{"compound": "BaSi6", "space_group": "Im-3m", "method": "r2SCAN", "interband ε2 (0.5 eV)": 22, "interband ε2 (0.75 eV)": 20, "interband ε2 (1 eV)": 17, "interband ε2 (1.25 eV)": 15, "interband ε2 (1.5 eV)": 12, "interband ε2 (2 eV)": 4.5}
{"compound": "Fe2Co3Pt3", "space_group": "Pmmm", "method": "r2SCAN", "resistivity times mean free path along worst axis [×10⁻¹⁶ Ω m²]": 14.2, "spin polarisation of current [%]": 57}
{"compound": "CuCrTe4", "space_group": "C2/m", "method": "HSE06", "theoretical band gap [eV]": 0.00}
{"compound": "C16H10Br12", "space_group": "P-1", "method": "r2SCAN+rVV10", "elastic constant (C11) [GPa]": 19.0, "elastic constant (C12) [GPa]": 8.7, "elastic constant (C13) [GPa]": 7.1, "elastic constant (C22) [GPa]": 24.5, "elastic constant (C23) [GPa]": 6.0, "elastic constant (C33) [GPa]": 19.6}
{"compound": "BaSrAg2Sb2", "space_group": "P-3m1", "method": "r2SCAN+rVV10", "elastic constant (C11) [GPa]": 115, "elastic constant (C12) [GPa]": 37.8, "elastic constant (C13) [GPa]": 24.3, "elastic constant (C33) [GPa]": 57.2, "elastic constant (C44) [GPa]": 28.7, "elastic constant (C14) [GPa]": 4.2}
{"compound": "CePd2Sn2", "space_group": "P21/m", "method": "r2SCAN", "electrons per atom (filled shells, Ce 5d)": 2.0, "band centre from the Fermi level (filled shells, Ce 5d) [eV]": -2.20, "electrons per atom (filled shells, Ce 4f)": 1.2, "band centre from the Fermi level (filled shells, Ce 4f) [eV]": -0.57, "electrons per atom (filled shells, Pd 4d)": 9.3, "band centre from the Fermi level (filled shells, Pd 4d) [eV]": -3.43}
{"compound": "Ca3Ag4Sn7", "space_group": "C2/m", "method": "r2SCAN", "energy of formation [eV/atom]": -0.30}
{"compound": "AuTaS2", "space_group": "P63/mmc", "method": "r2SCAN", "volume [Å³/atom]": 18.6}
{"compound": "NaMn2InBr6", "space_group": "C2/c", "method": "r2SCAN+U+rVV10", "volume [Å³/atom]": 32.9}
{"compound": "Cr5FeIr6", "space_group": "Immm", "method": "r2SCAN", "plasma frequency [eV]": 3.76, "rms Fermi velocity [×10⁵ m/s]": 2.82, "resistivity times mean free path [×10⁻¹⁶ Ω m²]": 10.8, "lowest plasma frequency [eV]": 3.14, "highest plasma frequency [eV]": 4.67, "resistivity times mean free path along best axis [×10⁻¹⁶ Ω m²]": 7.24}
{"compound": "Pt4Ag", "space_group": "R-3m", "method": "r2SCAN", "shear modulus [GPa]": 54.6, "Young's modulus [GPa]": 152, "Poisson ratio": 0.39, "density [g/cm³]": 18.9, "hydrostatic bulk modulus [GPa]": 228, "universal anisotropy index": 1.7}
{"compound": "Ba8Sr3CaW4O24", "space_group": "P-1", "method": "r2SCAN + spin-orbit coupling", "valence spin splitting [meV]": 0.00, "valence spin splitting coefficient α [eV Å]": 0.00, "conduction spin splitting [meV]": 0.00, "conduction spin splitting coefficient α [eV Å]": 0.00}